First-principles data

hexagonal Na3Bi in P63/mmc by DFT-PBE => density 3.64 g/cm3, energy relative to the most stable decomposition products -197 meV/atom, energy of cohesion 1.84 eV/atom, electronic DOS g(E_F) 0.01 per eV per atom [lab value: density 3.7 g/cm³]
Ni2Sc3Si in Fd-3m, no. 227 by DFT-r2SCAN => density 4.81 g/cm3, energy relative to the most stable decomposition products 26 meV/atom, energy of cohesion 4.96 eV/atom, electronic DOS g(E_F) 0.33 per eV per atom
CrTeI in I41md by r2SCAN+rVV10 => density 5.78 g/cm3, energy relative to the most stable decomposition products 1 meV/atom, energy of cohesion 3.11 eV/atom
PtLa2As in I4_1/amd, no. 141 by DFT-r2SCAN => density 7.94 g/cm3, energy relative to the most stable decomposition products 136 meV/atom, energy of cohesion 5.52 eV/atom, electronic DOS g(E_F) 0.75 per eV per atom